DFT results

Q: What does PET-OMat-S (machine-learned potential) give for a 2D slab of hafnium zirconium tin sulfide (HfZrSn4S12)?
A: The alloy formation energy referenced to the corresponding HfSn2S6 and ZrSn2S6 sheets is -0.024 meV/atom.